rev-vdW-DF2 predicts that Ru(dmbd)(CO)3 adsorbed on Al/Ru-terminated RuAl(110) (dmbd: 2,3-dimethylbutadiene) (remark: some starts fell apart, so it may be short-lived) has a shortest bond from adsorbate Ru to surface Al of 2.60 Å, a shortest bond from adsorbate Ru to surface Ru of 2.72 Å, a shortest bond from adsorbate C to surface Ru of 2.02 Å, a shortest bond from adsorbate C to surface Al of 2.26 Å, a shortest bond from adsorbate H to surface Ru of 1.90 Å and a shortest bond from adsorbate O to surface Ru of 2.23 Å.